Na2CdSiSeS3 (space group Cm) by DFT (PBEsol) => alloy formation enthalpy from the I-42m parent compounds Na2CdSiSe4 and Na2CdSiS4 2.655 meV per atom, directionally averaged hole effective mass (harmonic mean) 0.908 m_0
monoclinic Na2CdSiSe3S (space group #8) by DFT (PBEsol) => alloy formation enthalpy from the I-42m parent compounds Na2CdSiSe4 and Na2CdSiS4 1.808 meV per atom, directionally averaged hole effective mass (harmonic mean) 0.774 m_0